Computed values

* HfRhPdSn in F-43m, (110) surface, 9.2 Å film: r²SCAN+SOC (remark: doubtful: it includes the strain energy of another functional's geometry) γ_surf 1.36 J/m2